Computed values

| crystal | case | method | remark | energy of the final state relative to the neutral passivated site alone and a hole at the valence edge of GaAs [eV] |
|---|---|---|---|---|
| Ga DB (As_2O back-bonded) near Al2O3/GaAs(001) with Ga termination | 0.8 Å into the GaAs from interface 1, the upper cation-terminated (001) face of GaAs against Al2O3, total charge +1, reaction: Ga-H → bare Ga + H in a nearby bond | DFT-HSE06 | one path at one site in one model; the bonds that change differ from those named; the products have a lower arrangement; not checked against measurements | 1.10 |